First-principles data

Within LDA on r2SCAN+rVV10 geometries, a free-standing (010) slab of polar orthorhombic (Pca21) HfO2 with 2 cation layers (polar axis along c, in-plane lattice parameters relaxed, areas refer to the as-cut cell, clean surfaces) (remark: not checked against measurements; the film left that phase as it relaxed, and what it became depends on the search) is found to have an excess energy per surface area (mean of both faces, relative to the crystal) of 1.932 J/m², an energy relative to the bulk monoclinic (P21/c) phase of 1636.0 meV per cation and a magnitude of the difference between its faces' vacuum levels of 0.01 eV.
Within PBEsol on r2SCAN+rVV10 geometries, a vacuum-separated Hf0.5Zr0.5O2 (001) slab containing 4 cation planes and constructed from the tetragonal structure (space group P42/nmc) (indexed on a 3.6 × 3.6 × 5.2 Å cell, Hf and Zr in alternate planes, in-plane lattice relaxed, with areas as cut, bare) (remark: not checked against measurements; the film left that phase as it relaxed, and what it became depends on the search) is found to have an excess energy per surface area (mean of both faces, relative to the crystal) of 0.879 J/m², an energy relative to the bulk monoclinic (P21/c) phase of 458.3 meV per cation and a magnitude of the difference between its faces' vacuum levels of 0.00 eV.
free-standing wz-AlN(0001) (bulk space group P6_3mc, thickness of 6 cation layers) (2×2 surface unit cell (33 Å²) with 2 each of NH2⁻ and H⁺ adsorbed on the positive and negative sides, respectively) was studied in PBEsol on r2SCAN+rVV10 geometries (remark: not checked against measurements; unsure, as the film's gap is nearly or fully closed in r2SCAN+rVV10; includes the effect of the field from its faces' net charge), where its excess energy per surface area (mean of both faces, relative to the crystal and free NH3 at 0 K) equals 1.265 J/m², its energy relative to the bulk wurtzite (P63mc) phase and free NH3 at 0 K equals 219.4 meV per cation and its energy change from the bare film (per pair of charges put on the faces, taking up NH3, negative if favorable) equals -4.880 eV.
a free-standing (001) film of 2 cation layers cut from β (C2/m) Ga2O3 (indexed on a 12.2 × 3.0 × 5.8 Å cell, bare) was studied in r2SCAN on r2SCAN+rVV10 geometries (remark: not checked against measurements; the film left that phase as it relaxed, and what it became depends on the search), where its excess energy per surface area (mean of both faces, relative to the crystal) equals 0.943 J/m², its energy relative to the bulk β (C2/m) phase equals 547.9 meV per cation and its magnitude of the difference between its faces' vacuum levels equals 0.00 eV.
Within one-shot HSE06 on r2SCAN+rVV10 orbitals and geometries, a free-standing (011) slab of polar orthorhombic (Pca21) ZrO2 with 8 cation layers (polar axis c, with 1 × (O²⁻ added on the positive face and O²⁻ taken off on the negative face) per 38 Å² cell) (remark: not checked against measurements; includes the effect of the field from its faces' net charge; it may have no barrier to the lower form; only metastable) is found to have an excess energy per surface area (mean of both faces, relative to the crystal) of 1.612 J/m² and an energy relative to the bulk monoclinic (P21/c) phase of 538.2 meV per cation.
Within one-shot HSE06 on r2SCAN+rVV10 orbitals and geometries, free-standing wz-ZnO(0001) (bulk space group P6_3mc, thickness of 5 cation layers) (bare, faces named by its polarization as cut) (remark: not checked against measurements; the film left that phase as it relaxed, and what it became depends on the search) is found to have an excess energy per surface area (mean of both faces, relative to the crystal) of 1.409 J/m² and an energy relative to the bulk wurtzite (P63mc) phase of 318.1 meV per cation.